Computed values

[HSE06 hybrid DFT] BaSr4Te5 in I4/mmm: theoretical band gap = 2.33 eV
[r2SCAN meta-GGA] PrCoSn2 in P21/m, (101) face (remark: on (101), N next to Pr, H to Co and Pr): energy of NH3's fragments side by side in r2SCAN = -1.16 eV
[DFT (PBEsol)] Zr16TlPbC8Te6 in Amm2: shear modulus = 88 GPa, Young's modulus = 219 GPa
[r2SCAN meta-GGA] NiPt2Sn6 in P4bm: net moment = 0.00 μB/atom
[DFT-LDA] Ni5SiBi in Cmcm: shear modulus = 43 GPa, Young's modulus = 111 GPa
[r2SCAN+rVV10] Al2SbAs in P63mc: density = 4.02 g/cm³, energy above competing phases = 47 meV/atom, cohesive energy = 3.71 eV/atom
[r2SCAN+D4] FrAc2SbTe2 in P63/mmc: energy of formation = -1.58 eV/atom
[r2SCAN+U] FeTaO4 in I41md, elements: metals: energy of the cheapest swap of two unlike atoms = 0.11 eV